Calculated properties

Compound, System, Method, Remark, Segregation energy from its most stable site in bulk Ru (negative if bound) [eV]
interstitial O at the asymmetric 70° grain boundary (10 -6 -4 1)/(8 -6 -2 -9) in hcp Ru, "site ranked 1 of 137 from the most stable by a learned potential, 0.99 solute atoms per nm²", RPBE, not checked against measurements, -2.46